{"formula": "zinc-blende SnC", "sg": "F-43m", "case": "+0.8% uniaxial strain along [110]", "xc": "BLYP", "volume [Å³/atom]": 17.9}